Computed values

Q: What does rev-vdW-DF2//r2SCAN+rVV10 give for the reaction O-H* + HfCl4 → O-HfCl3* + HCl at a full inhibitor layer of methanethiol (bound by MeSH + OH* → CH3S* + H2O; 3.3 per nm²), less one molecule per cell, on amorphous HfO2 with 6.7 OH per nm² (1.19 nm² cell) (remark: not checked against measurements; one patch of a glass that a learned potential made)?
A: The reaction energy (from the separated reactants to the separated products) is -0.35 eV.

Q: What does rev-vdW-DF2//r2SCAN+rVV10 give for the reaction Mo(MeCp)(CO)2(NO) → Mo(CO)2(NO)* + MeCp* (Mo(MeCp)(CO)2(NO) = dicarbonyl(methylcyclopentadienyl)(nitrosyl)molybdenum) on amorphous Ta2O5 with 4.7 OH per nm² (1.27 nm² cell) (remark: not checked against measurements; one patch of a glass that a learned potential made; the slab has a lower form)?
A: The reaction energy (from the separated reactants to the adsorbed products, with the surface annealed) is -0.10 eV.

Task: estimate the transition-state theory on r2SCAN+rVV10 result for MoCl5 adsorbed on a full inhibitor layer of phenylphosphonic acid (bound by PhPO3H2 → PC6H6O3* + ½ H2; 2.0 per nm²), less one molecule per cell, on clean Mo(110) surface (1.54 nm² periodic slab, gas held at 10 Pa) (remark: not checked against measurements; with estimated vibrations).
Answer: log10 of the equilibrium fractional coverage by the intact molecule, ignoring reactions (400 °C) 0.0

Q: What does RPBE//r2SCAN+rVV10 give for the reaction Ru(EtCp)(dmpd) → C14H19Ru* + H* (by C-H scission, on the surface's metal atoms; Ru(EtCp)(dmpd) = (2,4-dimethylpentadienyl)(ethylcyclopentadienyl)ruthenium) on clean distorted cubic-phase TaN(100) (1.54 nm² supercell) (remark: not checked against measurements; its electronic state is in doubt; other bonds change too; the ideal slab's distortion is peculiar to this cell)?
A: The reaction energy (from the separated reactants to the adsorbed products) is 0.49 eV.

Task: estimate the transition-state theory on r2SCAN+rVV10 result for the reaction RuO4 → RuO3* + O* at a full inhibitor layer of butyltrihydroxysilane (bound by Si(nBu)(OH)3 → SiC4H11O3* + ½ H2; 5.1 per nm²) on clean Ru(0001) surface (1.57 nm² periodic slab, gas held at 10 Pa) (remark: not checked against measurements; from a constrained structure, not a true saddle; with estimated vibrations).
Answer: log10 of the reaction probability per collision (250 °C) 0.0

Q: What does transition-state theory on r2SCAN+rVV10 give for (1,3-cyclohexadiene)(p-cymene)ruthenium adsorbed on a full inhibitor layer of butanethiol (bound by BuSH → C4H9S* + ½ H2; 5.6 per nm²) on bare TiN(100) surface (1.78 nm² periodic slab, gas held at 10 Pa) (remark: not checked against measurements; its electronic state is in doubt; the reference layer relaxed to a lower form; with estimated vibrations)?
A: The log10 of the equilibrium fractional coverage by the intact molecule, ignoring reactions (250 °C) is -10.7.

Q: What does optB88-vdW//r2SCAN+rVV10 give for the reaction O-[C4H11Si]* + MoO2Cl2 → O-MoOCl2(O[C4H11Si])* at a full inhibitor layer of butylsilane (bound by SiH3(nBu) + H* → SiC4H11* + H2; 2.7 per nm²), less one molecule per cell, on amorphous Al2O3 surface with an OH density of 7.2 nm⁻² (1.11 nm² supercell) (remark: not checked against measurements; an unconfirmed saddle; one patch of a glass that a learned potential made; the slab has a lower form; the top may be a constrained point on the way into the layer)?
A: The transition-state energy (relative to the separated reactants) is -0.18 eV and the activation barrier (from the adsorbed state) is 0.54 eV.

Task: estimate the transition-state theory on r2SCAN+rVV10 result for HfCl4 adsorbed on a full inhibitor layer of benzoic acid (bound by PhCOOH → C7H5O2* + ½ H2; 2.0 per nm²), less one molecule per cell, on clean W(110) surface (1.48 nm² periodic slab, gas held at 10 Pa) (remark: not checked against measurements; with estimated vibrations).
Answer: log10 of the equilibrium fractional coverage by the intact molecule, ignoring reactions (250 °C) 0.0

Q: What does rev-vdW-DF2//r2SCAN+rVV10 give for the reaction Ru(EtCp)2 → C14H17Ru* + H* (by C-H scission; Ru(EtCp)2 = bis(ethylcyclopentadienyl)ruthenium) at a full inhibitor layer of (dimethylamino)trimethylsilane (bound by SiMe3(NMe2) → SiC5H14N* + ½ H2; 2.0 per nm²), less one molecule per cell, on clean Cu(100) surface (1.01 nm² supercell) (remark: not checked against measurements; crowded by its periodic images)?
A: The activation barrier (from the adsorbed state) is 1.25 eV.

Q: What does transition-state theory on HSE06-D3(BJ)//r2SCAN+rVV10 give for the reaction Ge-H* + MoCl5 → Ge-MoCl4* + HCl on Si0.5Ge0.5(100)-(2×1), with one H on each dimer atom (1.22 nm² cell, gas at 10 Pa) (remark: r2SCAN+rVV10 missed its lab check on sticking probabilities; one random arrangement of the alloy)?
A: The log10 of the net rate per site in s⁻¹, ignoring competing reactions (150 °C) is 4.2, the log10 of the net rate per site in s⁻¹, ignoring competing reactions (250 °C) is 4.1, the log10 of the net rate per site in s⁻¹, ignoring competing reactions (350 °C) is 3.9 and the log10 of the net rate per site in s⁻¹, ignoring competing reactions (450 °C) is 3.5.

Task: estimate the optB88-vdW//r2SCAN+rVV10 result for the reaction C2H5O* + H2O → EtOH + OH* at a full inhibitor layer of ethanol (bound by EtOH + OH* → C2H5O* + H2O; 5.7 per nm²) on wurtzite-structure (B4) CoO(0001) with 5.7 bridging OH per nm², standing in for the native oxide of cobalt (1.40 nm² supercell) (remark: r2SCAN+rVV10 missed its lab check on layers' densities and losses; the reference surface relaxed to a lower form; this method nearly closes the oxide's gap).
Answer: transition-state energy (relative to the separated reactants) -0.19 eV, reaction energy (from the separated reactants to the adsorbed products) -0.40 eV, reaction energy (from the separated reactants to the separated products) 0.31 eV and desorption energy of the gaseous product 0.71 eV

Q: What does rev-vdW-DF2//r2SCAN+rVV10 give for the reaction Ru(dmbd)(CO)3 → Ru(dmbd)(CO)2* + CO (Ru(dmbd)(CO)3 = tricarbonyl(2,3-dimethylbutadiene)ruthenium) on OH- and H-passivated Si(100)-(2×1) with one of each on every dimer and the OH groups lined up on a single side of the row (1.18 nm² supercell) (remark: r2SCAN+rVV10 missed its lab check on barriers)?
A: The activation barrier (from the adsorbed state) is 1.71 eV and the transition-state energy (relative to the separated reactants) is 1.08 eV.